Calculated properties

The B-C pair (interstitial B and interstitial C) in Ru (space group P63/mmc) (96-site supercell, 1.78 Å apart, sharing 3 host neighbours, B beside 6 Ru, C beside 6 Ru) was studied in r2SCAN (remark: not checked against measurements; may not be converged with the cell's size), where its binding energy Eb (positive values indicate an attractive interaction) equals -0.232 eV.
Within RPBE on rescaled r²SCAN geometries, the Cu-N pair (Cu on Mo's site and interstitial N) in cubic Mo (space group No. 229) (108-site supercell, pair separation 2.49 Å, 2 common host neighbors, N coordinated by 5 Mo) (remark: not checked against measurements; the interaction reaches far, so further shells and periodic images may matter) is found to have a binding energy Eb (positive values indicate an attractive interaction) of 0.094 eV.
individual Cs atom on a free-standing 1H-WS2 membrane with a defect cut from its upper face by removing one W and three S atoms bonded to it was studied in HSE06+rVV10 on r²SCAN+rVV10 geometries (remark: the same calculation in r2SCAN+rVV10 missed its lab check), where its binding energy at the most stable site, relative to the free atom (positive = bound) equals 3.12 eV, its ETS − E_free atom for penetration through the sheet equals 1.98 eV, its most favourable site energy, adatom on the perfect sheet taken as zero equals -1.48 eV and its relative energy of the pass-through transition state (zero: adatom on pristine sheet) equals 3.62 eV.
The Ge-C pair (Ge on Si's site and C off-centre on a vacant Ni site) in orthorhombic NiSi (space group No. 62) (MnP structure, 96-atom host supercell, relaxed distance 2.39 Å, ideal site distance 2.36 Å, no common host neighbors, C with 3 Si and 1 Ni neighbors) was studied in PBEsol on rescaled r²SCAN geometries (remark: not checked against measurements; may include binding to the vacancy beside C), where its binding energy Eb (positive values indicate an attractive interaction) equals -0.001 eV.
Within RPBE on rescaled r²SCAN geometries, the Mn-H pair (Mn on Ir's site and interstitial H) in cubic Ir (space group No. 225) (108-site supercell, pair separation 1.76 Å, 3 common host neighbors, H coordinated by 3 Ir) (remark: not checked against measurements) is found to have a binding energy Eb (positive values indicate an attractive interaction) of 0.054 eV.
The Ir-C pair (Ir on Cu's site and interstitial C) in cubic Cu (space group No. 225) (cell with 108 lattice sites, defect–defect distance 4.08 Å, 1 bridging host atom, C 6-fold coordinated to Cu) was studied in PBEsol on rescaled r²SCAN geometries (remark: not checked against measurements; may not be converged with the k-mesh), where its binding energy Eb (positive values indicate an attractive interaction) equals 0.003 eV.
Within rev-vdW-DF2 on r²SCAN+rVV10 geometries, lone Ag atom on a substrate-free pristine InSe single layer (remark: the same calculation in r2SCAN+rVV10 missed its lab check) is found to have a binding energy at the most stable site, relative to the free atom (positive = bound) of 0.76 eV.
Cd single atom + V_Se(top) in free-standing GaSe monolayer was studied in RPBE on r²SCAN+rVV10 geometries (remark: the same calculation in r2SCAN+rVV10 missed its lab check; a lower state that displaces an atom of the sheet isn't counted), where its binding energy at the most stable site, relative to the free atom (positive = bound) equals -0.08 eV and its most favourable site energy, adatom on the perfect sheet taken as zero equals -0.07 eV.